Formula; Symmetry; Case; Theory; Result
NaLiSrBr4; Cm; at 1 GPa; HSE06; "distance from sodium to the furthest atom in its first coordination sphere 2.913 Å; relative volume change -7.032 %"
Na2YBiTe4; P2/m; -2% biaxial strain in the (100) plane; r2SCAN; "distance from sodium to the furthest atom in its first coordination sphere 3.245 Å; lattice strain perpendicular to the (100) planes 1.550 %"